{"compound": "(100)-oriented orthorhombic Hf0.5Zr0.5O2 on amorphous SiO2", "system": "Zr atom (bonded to 6 O at 1.99 to 2.61 Å and 1 Cl at 3.13 Å; bonded to the added Cl; 1.5 Å into the orthorhombic Hf0.5Zr0.5O2 from the interface) at an O vacancy with added Cl (charge +3; 0.5 Å into the amorphous SiO2 from the interface) in a stack", "method": "HSE06 hybrid DFT", "remark": "one small model of the interface; the alloy is an ordered stand-in", "ground-state intrinsic atomic orbital charge q_IAO of Zr [e]": 1.60}